First-principles data

With MACE-MPA-0 (machine-learned potential), we obtain for Nb3 Ni9 Ti2 Zr1 in P1 an energy of mixing ΔE_mix (reference states: Ti₂Nb₄Ni₉ and Zr₄Ti₂Ni₉, both in space group Cm) of 0.249 meV per atom.